First-principles data

formula & case & theory & remark & A_iso(²⁹Si) [MHz] & b(²⁹Si) (A∥ = a + 2b) [MHz] \\
\hline
c-silicon & F in an interstitial position neighboring substitutional Zn, charge 0, spin 1/2, about Cs symmetry, nucleus: Si with 4 Si at 2.35 to 2.36 Å, 5.77 Å from the atom with the most spin & HSE06 & the isotropic part lacks core polarization & -10.4 & -2.13 \\